Calculated properties

Task: estimate the DFT-r2SCAN result for a neutral Te-on-Cd antisite (next to 2 Se and 2 Te) in Cd3Zn2Se4Te [Imm2] (30-atom cell).
Answer: mean radial shift ⟨Δr⟩ of the defect's first neighbours (negative if inward) 0.051 Å and largest host-atom relaxation distance 0.366 Å

Q: What does DFT-r2SCAN give for a neutral $\mathrm{Ag_{Mg}}$ center in Ag2 Cu1 Mg1 [I$\bar{4}$m2] (periodic cell with 36 atoms)?
A: The mean radial shift ⟨Δr⟩ of the defect's first neighbours (negative if inward) is -0.001 Å and the largest host-atom relaxation distance is 0.023 Å.